With r2SCAN meta-GGA, we obtain for U2FeS5 in C2/c an electronic DOS in a window of about ±0.4 eV centered on the Fermi energy of 0.631 states/eV per atom, a degree of spin polarisation around EF of 66.08 % and a highest spin magnetic moment among all atomic sites of 2.214 μB.